First-principles data

1. TiVMoCo [F-43m]: SG4 frequency of the lowest Γ-point optical mode (negative values denote imaginary frequencies) 222.4 1/cm